Simulation summary

crystal  case  method  remark  Bader charge on Sn [e]  total Bader charge on the ligands [e]  Δz of the Sn atom (positive outward) [angstrom]  minimum Sn-surface bond length [angstrom]  number of surface atoms still bonded to the Sn atom
SnO₂(110) (rutile, fluorinated, F coverage 9.3 nm⁻²)  top Sn atom (originally bonded to 5 O and 1 F) carrying 1 Me2amd (the surface has 1 F fewer; Me2amd = N,N'-dimethylacetamidinate), simulation cell with a 1.29 nm² cross-section parallel to the surface  r2SCAN+rVV10  sensitive to the slab's thickness  2.55  -0.28  -0.02  2.06  5